Simulation summary

Compound  Space group  System  Theory  Remark  Result
a free-standing (011) film of 8 cation layers cut from non-polar orthorhombic (Pbcn) Hf0.5Zr0.5O2  -  indexed on a 4.9 × 5.7 × 5.2 Å cell, Hf and Zr in alternate planes, with 3 H2O taken up on each face per 38 Å² cell  r2SCAN+rVV10  not checked against measurements; sensitive to the arrangement of H  interlayer relaxation between cation layers 1 and 2 relative to the bulk (numbered from the surface with the higher vacuum level) -1.3 %; interlayer relaxation between cation layers 2 and 3 relative to the bulk (numbered from the surface with the higher vacuum level) 1.5 %; interlayer relaxation between cation layers 3 and 4 relative to the bulk (numbered from the surface with the higher vacuum level) 0.5 %; interlayer relaxation between cation layers 4 and 5 relative to the bulk (numbered from the surface with the higher vacuum level) -0.1 %; interlayer relaxation between cation layers 5 and 6 relative to the bulk (numbered from the surface with the higher vacuum level) 0.4 %; interlayer relaxation between cation layers 6 and 7 relative to the bulk (numbered from the surface with the higher vacuum level) 1.1 %
monoclinic HfO₂  -  Ta–Ba complex (TaHf–BaHf), overall spin moment 1 μB when the defect charge is +2, 0 μB when it is +1  HISS  the host also self-traps holes; such barriers missed their lab check, and real ones can be far lower  classical hole capture barrier at charge +1 from the configuration coordinate diagram 0.03 eV; activation barrier for capture of a hole at charge +1, Marcus model 0.03 eV
amorphous In-Ga-Zn-O (In:Ga:Zn = 2:3:1)  -  Zn atom (bonded to 4 O at 1.88 to 2.19 Å), quenched sample no. 4, free of defects  r2SCAN with semicore states  such values missed their lab check; a learned potential made the glass  nuclear quadrupole coupling constant C_Q of ⁶⁷Zn 35.6 MHz
NbSi2  P6222  Cr migration by the interstitial mechanism  r2SCAN meta-GGA  -  net atomic charge of Cr from Bader analysis, lowest-energy state -0.50 e; magnetic moment of the chromium atom in the minimum-energy configuration 0 μB; defect relaxation volume in the ground state 16.4 Å3; d_min(Cr-Si) in the lowest-energy configuration 2.15 Å; d_min(Cr-Nb) in the lowest-energy configuration 2.53 Å